Calculated properties

ordered LiI0.5Br0.5 (#146); DFT (PBE); heat of formation -1.37 eV atom⁻¹
Bi3PtRhSb (#8); r2SCAN meta-GGA; heat of formation -0.21 eV atom⁻¹
scandium(III) iodide (#194); HSE06+D3; heat of formation -1.27 eV atom⁻¹ [experiment: ScI3 (R-3): formation enthalpy -531.7 kJ/mol (298 K)]
Fe2OCl4 (#36); PBE+U; heat of formation -1.18 eV atom⁻¹
CrAlSe3 (#62); DFT (PBE); heat of formation -0.71 eV atom⁻¹
Ru4GdSi3B (#129); DFT (PBE); heat of formation -0.61 eV atom⁻¹
MnVF4 (Cmmm); r²SCAN+U; heat of formation -2.97 eV atom⁻¹
BaSr3CaO5 (I4mm); r²SCAN+rVV10; heat of formation -2.98 eV atom⁻¹
Mg3Th2Y (#164); r2SCAN meta-GGA; heat of formation 0.01 eV atom⁻¹
PdK2Br3F3 (#160); r²SCAN+rVV10; heat of formation -1.65 eV atom⁻¹
CsGeH3 (#11); r2SCAN meta-GGA; heat of formation -0.21 eV atom⁻¹
FeTiLiH6 (#216); r2SCAN meta-GGA; heat of formation -0.27 eV atom⁻¹
ReBa2NaO6 (#225); r2SCAN meta-GGA; heat of formation -2.55 eV atom⁻¹
BeCsAs (#12); HSEsol; heat of formation -0.52 eV atom⁻¹
MgYRbF6 (#216); r2SCAN meta-GGA; heat of formation -3.90 eV atom⁻¹
CdYGe (#189); DFT (PBE); heat of formation -0.53 eV atom⁻¹
InAuO2 (#194); r²SCAN+rVV10; heat of formation -1.20 eV atom⁻¹
Bi2Ta3Te5 (I-43m); r²SCAN+rVV10; heat of formation -0.26 eV atom⁻¹
rhombohedral dibismuth tritelluride; r²SCAN+D4; heat of formation -0.26 eV atom⁻¹ [experiment: formation enthalpy -18.7 kcal/mol (rhombohedral, 298 K)]
Lu2CaS4 (#62); r2SCAN meta-GGA; heat of formation -2.38 eV atom⁻¹
LaNbF8 (Cccm); r2SCAN meta-GGA; heat of formation -3.75 eV atom⁻¹
CrAcHO2 (#136); r²SCAN+rVV10; heat of formation -2.22 eV atom⁻¹
AuTi2H2 (#139); rev-vdW-DF2; heat of formation -0.46 eV atom⁻¹
beta-BiKP2Se6; PBE+D3; heat of formation -0.41 eV atom⁻¹